Compound, Space group, Theory, Result
orthorhombic Na5VO5, "Pbcm, #57", DFT (r2SCAN), elastic constant C44 28.1 GPa; elastic constant C55 36.3 GPa; elastic constant C66 21.3 GPa
Ca2IrPdAl4, Amm2, DFT (r2SCAN), Bader partial charge averaged over Ca sites 1.38 e; Bader partial charge averaged over Ir sites -4.28 e; Bader partial charge averaged over Pd sites -3.10 e; Bader partial charge averaged over Al sites 1.16 e
orthorhombic NdClF2, "Cmcm, #63", DFT (r2SCAN), effective mass of holes in the c direction 0.95 m₀; effective mass of holes in the b direction 14 m₀; hole effective mass along the a axis 47 m₀
orthorhombic NaCePd2In4, "Amm2, #38", DFT (r2SCAN), product of resistivity and electron mean free path along the least favourable axis 24.8 ×10⁻¹⁶ Ω m²; current spin polarisation P -7 %